HSE06 ΔSCF on r2SCAN geometries gives the nitrogen–phosphorus complex (N_O–P_Si) in hafnon (HfSiO4) (charge 0, atom: Hf with 1 N at 2.11 Å and 7 O at 2.12 to 2.30 Å, 2.1 Å from the defect) (remark: such values missed their lab check, which had only other elements; the frozen core may make Hf's shifts 10 to 20% too large) a core-level Hf 4f binding-energy shift (relative to the perfect crystal) of -0.43 eV.

HSE06 ΔSCF predicts that a Hf atom (bonded to 6 O at 1.93 to 2.32 Å; 5.0 Å into the amorphous HfO2 from the SiO2/HfO2 interface nearest the channel's upper face) in a stack of HfO2/nitrided SiO2 on Si(001) (remark: atoms' shifts narrowly missed their lab check; one small model of the interface; a final state kept from drawing electrons into an empty level; the frozen core made Hf's shifts 21% too large in test molecules) has a core-level Hf 4f binding-energy shift (relative to the mean line inside the amorphous HfO2) of -0.21 eV.